formula  case  method  remark  shortest W–Si bond length between adsorbate and surface [Å]  nearest-neighbour distance from adsorbate W to surface W [Å]  shortest O–Si bond length between adsorbate and surface [Å]  shortest O–W bond length between adsorbate and surface [Å]  W–Cl bond length in the adsorbate [Å]  maximum W-O bond length within the adsorbate [Å]
WO2Cl adsorbed on Si-terminated tetragonal WSi2(112) precovered with 12.9 O per nm²  1.24 nm² cell  rev-vdW-DF2  the surface itself rearranges; the layer rearranges into a higher form than its reference, and a lower one may exist; may include a further rebuilding of the surface  2.49  3.25  1.66  2.24  2.31  2.08